First-principles data

Calculations on rubidium copper hydride (RbCuH$_{2}$) (C2/c) with DFT-r2SCAN yield a magnetic moment of 0.00 μ_B/atom.
With DFT-r2SCAN, we obtain for La$_{2}$O$_{2}$(CO$_{3}$) (Imm2) a theoretical E$_{g}$ (direct) of 3.49 eV.
With r²SCAN+U, we obtain for Mn2FeF6 (P42/mnm) a magnetic moment of 0.00 μ_B/atom.
With r²SCAN, static, by perturbation theory, we obtain for zinc sulfide (ZnS) (Pmn2$_{1}$) a zero-frequency second-order non-linear optical coefficient d of the powder of 2.95 pm/V and a largest zero-frequency second-harmonic coefficient d for co-polarized fields of 5.85 pm/V.